## ZnF2(110) with one added ZnF2 unit, ligand transfer F* + SiHCl(CH3)2 → Cl* + SiHF(CH3)2, which hands Cl to the added Zn atom (originally bonded to 5 F), 1.65 nm² cell
r2SCAN+rVV10 results
remark: the product has a lower form
d_Cl-Zn (new bond, product): 2.09 Å